{"formula": "trigonal Hf₃S₄Se₂", "sg": "#164", "case": "P-3m1 ordered phase, 17% dissimilar pairs", "xc": "LDA", "remark": "doubtful: it includes the strain energy of another functional's geometry", "ΔE relative to the P-3m1 ordered structure (33% unlike pairs) [meV/atom]": 3.698}